{"formula": "Au₂YMg₂", "sg": "#139", "case": "(100) surface plane, slab thickness = 8.1 Å", "xc": "DFT-PBEsol", "remark": "doubtful", "density of states within about 0.2 eV of the Fermi level [states/eV per atom]": 0.546}